First-principles data

β-gallia (C2/m), Gd substitutional on Ga, octahedral Ga site, neutral, 1e20 defects/cm³, 300 K, relaxation-time approximation / HSE06 (partly with r²SCAN force constants) + T-matrix and Boltzmann transport (remark: the same calculation in r2SCAN missed its lab check) / vibrational frequency below which modes carry 50% of the phonon heat flux: 2.1 THz / mean free path below which phonons carry 50% of the heat: 45 nm